{"formula": "polar Pca2₁ phase of ZrO2 with 12.5 cat.% Yb and compensating vacancies on 3.12% of O sites", "case": "0 GPa, one Zr28Yb4O62 quasirandom supercell, spatially uniform +P to −P switching, tetragonal pathway", "xc": "PBEsol", "remark": "the same calculation in r2SCAN+rVV10 missed its lab check; real films switch at far lower fields", "intrinsic coercive field from the path's steepest slope (forward) [MV/cm]": 7.7, "intrinsic coercive field from the path's steepest slope (backward) [MV/cm]": 8.4}